Simulation summary

B2GP-PLYP-D3(BJ)//ωB97X-D3(BJ) predicts that electron attachment to an isolated InH(NH<sub>2</sub>)<sub>2</sub> molecule with dissociation into neutral InH(NH<sub>2</sub>) and the NH<sub>2</sub>⁻ anion (remark: not checked against measurements) has an E<sub>th</sub> (thermochemical, 0 K) of 2.50 eV.

scalar-relativistic MP2 predicts that an isolated pair of neutral Br and Pb atoms (lowest electronic state found, relative to the separate atoms) (remark: not checked against measurements) has an interatomic potential energy U(r) at r = 0.5 Å of 3416.0 eV, an interatomic potential energy U(r) at r = 0.6 Å of 1845.8 eV, an interatomic potential energy U(r) at r = 0.7 Å of 1080.2 eV, an interatomic potential energy U(r) at r = 0.8 Å of 657.7 eV, an interatomic potential energy U(r) at r = 0.9 Å of 406.1 eV and an interatomic potential energy U(r) at r = 1 Å of 254.9 eV.

rev-vdW-DF2 gives the reaction TiCpCl3* + H* → TiCpCl2* + HCl* on Al-terminated γ-TiAl(110) (remark: this method puts whole depositions too far uphill) a reaction energy at infinite separation of the adsorbed species of 0.79 eV.

HSE06 predicts that rhenium at an interstitial site in c-Si (charge -1, spin 1, about Td symmetry, nucleus: Si with 4 Si at 2.35 to 2.36 Å, 8.17 Å from the atom with the most spin, mean of 12 alike) (remark: sensitive to the k-mesh; the isotropic part lacks core polarization) has an eigenvalue of A(²⁹Si) closest to zero of -3.24 MHz, a ²⁹Si hyperfine parameter A<sub>2</sub> (principal values ordered by magnitude) of -3.31 MHz and a largest-magnitude principal value of the ²⁹Si hyperfine tensor of -3.93 MHz.

r2SCAN+rVV10//rev-vdW-DF2 gives CH<sub>2</sub>CHNH<sub>2</sub>* dissociation to CHCHNH<sub>2</sub>* + H* on the NiAl(110) surface exposing both Al and Ni (remark: not checked against measurements) a reaction energy at infinite separation of the adsorbed species of -0.08 eV.

r2SCAN gives an O atom (bonded to 2 In and 2 Ga; 2.36 Å from the defect) at an O vacancy holding two H (charge +2; as one H on metal and a hydroxyl; the missing O was bonded to 1 In, 1 Ga and 2 Zn; nearest metals Ga at 1.7 Å, Zn at 2.1 Å, Zn at 2.3 Å, In at 2.8 Å and Ga at 3.5 Å) in amorphous InGaZnO_x (In/Ga/Zn molar ratio 1/3/2) (remark: such values missed their lab check; a learned potential made the glass) a ¹⁷O C_Q of 1.19 MHz and an EFG tensor asymmetry of 0.89.

LDA gives rs-GaN with 25 cation% Ca and 25 cation% Ti (fully relaxed Ga<sub>24</sub>Ca<sub>12</sub>Ti<sub>12</sub>N<sub>48</sub> supercell, one special quasi-random structure) (remark: not checked against measurements) an a-axis lattice constant of 4.400 Å.

PBEsol predicts that vacancy-compensated Ba-doped Pca2₁ Hf<sub>0.5</sub>Zr<sub>0.5</sub>O<sub>2</sub>, Ba on 3.12% of cation sites and vacancies on 1.56% of O sites (single-domain (001) epitaxial film at +2% in-plane biaxial strain, single Zr<sub>16</sub>Hf<sub>15</sub>BaO<sub>63</sub> SQS, 1 ∥ long axis, 3 ∥ polarization defined relative to the fluorite phase) (remark: not checked against measurements) has a piezoelectric coefficient e<sub>33</sub> of -2.06 C m⁻², a piezoelectric coefficient e<sub>31</sub> of -2.97 C m⁻², a piezoelectric coefficient e<sub>32</sub> of -2.12 C m⁻², a piezoelectric coefficient e<sub>15</sub> of -0.61 C m⁻² and a piezoelectric coefficient e<sub>24</sub> of 0.43 C m⁻².

r2SCAN on r2SCAN+rVV10 geometries predicts that a substrate-free HfO<sub>2</sub> film 6 cation layers thick, cut parallel to the (100) plane of the antipolar Pbca crystal (indexing cell 10.0 Å × 5.2 Å × 5.0 Å, H<sub>2</sub>O uptake of 4 per 26 Å² per side) (remark: not checked against measurements) has a relative energy ΔE taking the bulk m-phase (P21/c) and isolated H<sub>2</sub>O at 0 K as zero of -203.4 meV per cation and a parent bulk phase energy with the monoclinic (P21/c) bulk set to zero of 44.1 meV per cation.

rev-vdW-DF2 predicts that CH3 adsorbed on Ir(111) has a d<sub>min</sub>(C–Ir), adsorbate C to surface Ir of 2.12 Å and a C–H bond length in the adsorbate of 1.10 Å.

r2SCAN predicts that the Si site occupied by Al in a stack of amorphous SiO<sub>2</sub> between two TaN(001) contacts with an extra 4.0 O per nm² (interface 1, a-SiO<sub>2</sub> side, 9.5 Å from the electrode's surface plane, site bonded to 4 O, 8.0×10¹³ /cm²) (remark: one site in one model; includes another atom's leaving its site) has a defect charge state q at the Fermi level of the electrode of -1 e, a number of electrons transferred from the defect to the electrode (Bader) of -0.45, a Bader charge on Al of 2.62 e and a d<sub>min</sub> of the Al atom (bond to O) of 1.74 Å.

HSE06 (partly with r2SCAN force constants) + T-matrix and Boltzmann transport predicts that a molybdenum atom occupying a carbon lattice site in zinc-blende SiC (off-centre Mo configuration, q = +2, n<sub>def</sub> = 1 × 10^20 cm^-3, phonon–electron scattering omitted) (remark: the same calculation in r2SCAN missed its lab check on dopants that give free carriers; the defect's scattering is probably a little low; may not be converged in the phonon mesh; from a small supercell, whose images affect the defect strongly) has a lattice thermal conductivity suppression (1 − κ<sub>L</sub>/κ<sub>L</sub>,0) at 300 K of 71 % and an excess thermal resistivity at 300 K of 4.5 m K/kW.

r2SCAN+rVV10 gives the reaction [C6H13S]* + HfCl4 → Cl* + [C6H13S]HfCl3 at a full inhibitor layer of hexanethiol (bound by HexSH → C6H13S* + ½ H2; 5.7 per nm²) on bare Ru(0001) slab (surface cell area 1.57 nm²) (remark: not checked against measurements; from a constrained structure, not a true saddle; the top may be a constrained point on the way into the layer) a transition-state energy referenced to the reactants at infinite separation of 2.20 eV.

DD-PBE0 on HSE06 geometries predicts that a sodium atom occupying a gallium lattice site in hexagonal GaN (charge +1, spin 3/2, about C3v symmetry, nucleus: Ga with 4 N at 1.94 to 1.95 Å, 3.45 Å from the atom with the most spin, mean of 3 alike) has a N↑ − N↓ in the atom's Voronoi cell of -0.002 electrons.

r2SCAN+rVV10//rev-vdW-DF2 gives CH<sub>3</sub>CCH<sub>3</sub> adsorbed on C49 TiSi<sub>2</sub>(021) with Si termination (a < c < b setting) (remark: the same calculation in rev-vdW-DF2 missed its lab check) a formation energy relative to CH<sub>4</sub>(g) and H<sub>2</sub>(g) of 2.36 eV.

r2SCAN+rVV10 gives silver (100) surface, bare before adsorption, with 12.0 × 10¹⁴ Br atoms/cm² adsorbed (1.33 nm² supercell) (remark: a rebuilt layer, which a real surface needn't reach; from a provisional projection) a mean ICOHP before the modification step for the back bonds to silver that remain intact, at a lifted surface silver atom bonded to 4 of the added bromine atoms of -0.77 eV and an avg. ICOHP, intact back bonds to Ag (modified surface, lifted surface Ag bonded to 4 added Br) of -0.37 eV.

vdW-DF2 predicts that the N<sub>2</sub>H<sub>4</sub> adsorption complex on clean Pt(111) (adsorbed without dissociation, 0.94/nm²) (remark: the same calculation in r2SCAN+rVV10 missed its lab check) has an adsorption energy (negative if bound) of -1.14 eV.

B2GP-PLYP-D3(BJ)//ωB97X-D3(BJ) predicts that the gas-phase dissociative ionization e⁻ + Al(OMe) → Al + OCH3⁺ (rearranged) + 2 e⁻ (remark: not checked against measurements) has an E<sub>th</sub> (thermochemical, 0 K) of 12.22 eV.

r2SCAN predicts that orthorhombic Ca<sub>2</sub>AgSi<sub>3</sub> (Fmmm, No. 69) (r2SCAN-relaxed structure, a < b < c) has a Sharvin conductance per unit area through the (001) plane of 0.104 ×10¹⁵ S/m², a Sharvin conductance per unit area through the (100) plane of 0.146 ×10¹⁵ S/m², a Sharvin conductance per unit area through the (010) plane of 0.0866 ×10¹⁵ S/m², a Sharvin conductance per unit area through the (110) plane of 0.117 ×10¹⁵ S/m², a Sharvin conductance per unit area through the (101) plane of 0.133 ×10¹⁵ S/m² and a Sharvin conductance per unit area through the (011) plane of 0.0945 ×10¹⁵ S/m².

r2SCAN+rVV10 predicts that a surface Si atom (bonded to 4 Ni and Si, and to Si of the adsorbate; 0.1 Å above the adsorbate-free surface's top heavy atom) beside reacted SiH4 (split into SiH3 (on Ni and Si) and H (on Si)) on clean NiSi(010) surface (indexed in Pnma with b as the shortest axis) (adsorbed at a surface density of 0.89 × 10¹⁴ per cm²) (remark: the thin slab distorts; the surface is metastable, as it has a lower form; other products may be lower) has a shortest Si–Ni bond of 2.28 Å, a Si-Ni bond length (max) of 2.65 Å, a d(Si–Si) of 2.48 Å and a d(Si_surf–Si_ads) of 2.33 Å.

rev-vdW-DF2 gives AlH<sub>2</sub>F* dissociation to AlHF* + H* on the RhAl(110) surface exposing both Al and Rh (remark: this method missed its lab check) an activation energy from the adsorbed reactant of 0.02 eV and a transition-state energy referenced to the vapour-phase reactant of -3.05 eV.

r2SCAN+rVV10 gives a 4-atom Ag cluster on bare β-Si<sub>3</sub>N<sub>4</sub>(0001) (lowest-energy flat-lying configuration) (remark: the surface is metastable, as it has a lower form) a shortest intracluster Ag–Ag distance of 2.61 Å, a shortest interatomic distance to N in the surface of 2.17 Å, a total Bader charge of the cluster of 0.69 e, a Hirshfeld-partitioned net spin moment on the supported cluster of 0.9 μB and a cluster–substrate binding energy excluding the relaxation of the detached cluster (positive = bound) of 6.77 eV.

r2SCAN gives an O atom (bonded to 4 In; 3.28 Å from the defect) at interstitial H (charge -1; as a hydroxyl; nearest metals In at 2.7 Å, In at 2.7 Å, In at 2.9 Å, In at 3.1 Å and Zn at 3.1 Å) in In-Zn-O in the amorphous phase (In:Zn at. ratio 1:1) (remark: such values missed their lab check; a learned potential made the glass; it may ionize in a larger cell; metals trap two of the electrons, and in HSE06 such forms are almost never as stable as charge +1; includes a lasting rearrangement of the glass) a ¹⁷O C_Q of -1.12 MHz and an EFG tensor asymmetry of 0.49.

PBEsol on rescaled r2SCAN geometries predicts that a free-standing (111) nanofilm (thickness 0.62 nm) of cubic Cu (Fm-3m, No. 225) (thickness of 3 atomic planes) (remark: not checked against measurements) has an energy ΔE above the bulk crystalline phase (T = 0 K) of 0.369 eV per atom and an excess energy normalized by the nominal surface area at 0 K of 1.61 J/m².